Simulation summary

| crystal | space group | case | theory | remark | result |
|---|---|---|---|---|---|
| tetragonal NiPdAu$_2$In$_8$ | I4/mmm | - | DFT-PBEsol | - | elastic stiffness coefficient c$_{33}$ 118.3 GPa; elastic stiffness coefficient c$_{44}$ 29.10 GPa; ν$_H$ 0.358; polycrystalline longitudinal elastic wave velocity v$_l$ 3.561 km/s; polycrystalline shear wave velocity 1.676 km/s; Debye temperature Θ$_D$ from the average sound velocity 201.4 K |
| trigonal KIrS$_2$ | P$\bar{3}$m1 | - | optB88-vdW | without LO-TO splitting | top zone-centre optical mode 338 cm⁻¹ |
| tetragonal In$_2$PtAg | P4/mmm | - | DFT-PBEsol | - | volume 18.3 Å^3/atom |
| cubic Ba$_2$ZrTiO$_6$ | Fm$\bar{3}$m | under uniaxial strain of +1.5% in the [111] direction | TM | - | volume 13.9 Å^3/atom |
| cubic ordered Mg$_{0.25}$Zn$_{0.75}$Te | P$\bar{4}$3m | (110) in-plane biaxial strain of +1.5% | DFT (LDA) | - | E$_{strain}$ 3.337 meV per atom; mean in-plane stress σ$_∥$ (positive = tensile) 1.210 GPa |
| trigonal Mg$_5$ZnO$_6$ | P$\bar{3}$m1 | at 20 GPa | DFT (r2SCAN) | - | (V − V$_0$)/V$_0$ -8.963 % |
| ZnCdSn2P2As2 | C2 | +3% uniaxial strain along [001] | DFT (r2SCAN) | - | volume 25.6 Å^3/atom |
| trigonal EuMn$_2$P$_2$ | P$\bar{3}$m1 | with the lattice vectors of EuMn$_2$As$_2$ | DFT-PBEsol | without LO-TO splitting | top zone-centre optical mode 359 cm⁻¹ |